RbAlAsH (space group P6₃mc, no. 186)
functional: HSEsol
CBM effective mass: 0.39 mₑ

C₁₈H₄Cl₄As₄S₄ (space group P1̄, no. 2), under uniaxial strain of +3% in the [001] direction, other dimensions fixed
functional: rVV10
remark: doubtful
CBM effective mass: 2.57 mₑ

YScGa2N4 (space group I-4m2)
functional: mBJ
remark: doubtful
CBM effective mass: 0.58 mₑ

Na₂ScCoO₄ (space group P2/m, no. 10)
functional: DFT-r2SCAN
remark: doubtful
CBM effective mass: 1.10 mₑ

Sr₂CdBi₂ (space group Cmc2₁, no. 36)
functional: DFT-HSE06
CBM effective mass: 0.05 mₑ

MgHg2Pb2Te5 (space group Imm2)
functional: DFT-PBEsol
remark: doubtful
CBM effective mass: 1.43 mₑ

TlNbOBr₄ (space group C2, no. 5), +1.6% biaxial strain parallel to (010), zero out-of-plane strain
functional: rev-vdW-DF2
remark: doubtful: the k-points may have missed a band edge, or a crossing of bands
CBM effective mass: 0.84 mₑ

C12H12Cl4N2Ni (space group P-1)
functional: rev-vdW-DF2
CBM effective mass: 1.04 mₑ

Al₃GaBP₅ (space group Cm, no. 8)
functional: DFT-PBEsol
CBM effective mass: 0.34 mₑ

C₆H₆Se₆ (space group P2₁/c, no. 14)
functional: r2SCAN+D3(BJ)
remark: doubtful
CBM effective mass: 1.96 mₑ

Y₃GaO₆ (space group R3, no. 146)
functional: DFT-PBEsol
CBM effective mass: 0.45 mₑ

LuScCu₂O₂Se₂ (space group P4mm, no. 99)
functional: LDA+U
CBM effective mass: 1.69 mₑ

Rb₂K₂CdBi₂ (space group R3̄m, no. 166)
functional: DFT (LDA)
remark: doubtful: the gap is so narrow that the bands may be inverted
CBM effective mass: 0.15 mₑ

C₆F₄I₂ (space group P2₁/c, no. 14), under biaxial strain of -2% in the (001) plane
functional: r2SCAN+D3(BJ)
CBM effective mass: 0.79 mₑ

CsGeSbCl6 (space group P312)
functional: DFT-PBEsol
CBM effective mass: 0.80 mₑ

C₁₂H₁₂Cl₄N₂Pd (space group P1̄, no. 2)
functional: DFT-PBEsol
CBM effective mass: 0.99 mₑ

M-niobium pentoxide, uniaxial [110] strain of +1%
functional: DFT-PBEsol
CBM effective mass: 0.50 mₑ
observed: Nb2O5 (α): electron mass = 4 m_e (oxygen-deficient, n-type, Seebeck effect)

AlBN₂ (space group Pmm2, no. 25), at p = 6 GPa
functional: rev-vdW-DF2
CBM effective mass: 0.60 mₑ

C₈H₂₆Al₂N₄ (space group P1̄, no. 2), under biaxial strain of +1% in the (001) plane
functional: r2SCAN+D3(BJ)
CBM effective mass: 1.16 mₑ

Bi₂ScS₄I (space group C2/m, no. 12)
functional: BLYP
remark: doubtful
CBM effective mass: 0.90 mₑ

CsZnBiBr₆ (space group P3̄1c, no. 163)
functional: DFT-PBEsol
CBM effective mass: 0.90 mₑ

Ba₂AgSbO₆ (space group I4/m, no. 87)
functional: DFT-r2SCAN
CBM effective mass: 2.30 mₑ

BaSi4O9 (space group C2)
functional: HISS
CBM effective mass: 0.78 mₑ

BeHg₃S₄ (space group P4̄3m, no. 215)
functional: rSCAN
CBM effective mass: 0.11 mₑ

KTaO3 (space group Fd-3m)
functional: DFT-r2SCAN
CBM effective mass: 0.68 mₑ
observed: KTaO3 (perovskite, Pm-3m): electron mass = 0.8 m_e (density-of-states, Seebeck coefficient)

C₁₂H₄Cl₄S₄ (space group P2₁/c, no. 14), at p = 4 GPa
functional: r2SCAN+D3(BJ)-ATM
remark: doubtful
CBM effective mass: 6.02 mₑ

zinc metagermanate ilmenite
functional: DFT-HSE06
CBM effective mass: 0.27 mₑ

InAl₄AsSb₄ (space group Imm2, no. 44)
functional: DFT-PBEsol
remark: doubtful
CBM effective mass: 0.07 mₑ

Bi₂Sb₂SeTe₅ (space group Cm, no. 8)
functional: DFT-r2SCAN
CBM effective mass: 0.16 mₑ

delafossite ScCuO₂ (space group R3̄m, no. 166), under biaxial strain of +1.5% in the (0001) plane
functional: DFT-PBEsol
CBM effective mass: 0.68 mₑ

ordered Si₀.₅Ge₀.₅S₂ (space group I4̄, no. 82), under biaxial strain of -2% in the (100) plane
functional: DFT (LDA)
CBM effective mass: 0.95 mₑ

InAl₃B₂N₆ (space group P3m1, no. 156), at p = 10 GPa
functional: rev-vdW-DF2
CBM effective mass: 0.81 mₑ